Computed values

Co2Ir2NiAg in Amm2 (spins parallel) was studied in DFT (PBEsol), where its volume equals 12.7 Å³/atom.
Within r2SCAN meta-GGA, GaNbCN in P-6m2 is found to have a volume of 10.6 Å³/atom.
cotunnite (PbCl2) in Pnma was studied in evGW@r²SCAN, where its theoretical band gap equals 5.77 eV. In experiments on PbCl2 (Pnma), the band gap is 4.88 eV (orthorhombic, 298 K).
Within r²SCAN+rVV10, ZrNbSe4 in P2/m is found to have a shortest distance from Zr to its first shell of neighbours of 2.676 Å and a longest distance from Zr to its first shell of neighbours of 2.681 Å.
Within DFT (PBEsol), YCuGa in C2/m (remark: without LO-TO splitting) is found to have a highest zone-center phonon frequency of 221 cm-1.
Within HSE06 hybrid DFT, TaV5Nb in P-1 (at 10 GPa) is found to have a theoretical band gap of 0.00 eV.
WCo2Zn in P4/mmm was studied in WC, where its elastic constant C13 equals 188.9 GPa, its elastic constant C33 equals 301.1 GPa, its elastic constant C44 equals 161.4 GPa, its Poisson's ratio (Hill average) equals 0.294, its longitudinal speed of sound in a polycrystal equals 5.574 km/s and its transverse speed of sound in a polycrystal equals 3.013 km/s.
Within DFT (PBEsol), TiCoNi2Ge2 in P4mm (remark: doubtful: the cell is unstable against strain in DFT) is found to have a shear modulus (Hill average) of 44.34 GPa, a Young's modulus (Hill average) of 122.0 GPa, an elastic constant C11 of 202.3 GPa, an elastic constant C12 of 131.4 GPa, an elastic constant C13 of 136.6 GPa and an elastic constant C33 of 284.8 GPa.
NbMo3Se6Te2 in P3m1 was studied in HSE06+D3(BJ) (remark: doubtful: the average over energy may be far from the value at the Fermi level itself, and can even change the other way), where its density of states within about 0.4 eV of the Fermi level equals 0.198 states/eV per atom.
Within r2SCAN meta-GGA, Ba4SnF10 in I4/m is found to have a volume of 19.0 Å³/atom.
Within DFT-LDA, C2H9N4O4P in Cc is found to have a theoretical smallest direct gap of 4.972 eV.
Within r2SCAN meta-GGA, RhRu7 in P-6m2 (at 10 GPa) is found to have a lattice constant a of 4.157 Å, a lattice constant c of 7.692 Å, a density of 11.69 g/cm³, a mean distance to the nearest neighbour of 2.434 Å and a mean distance from the Ru site to its first shell of neighbours of 2.649 Å.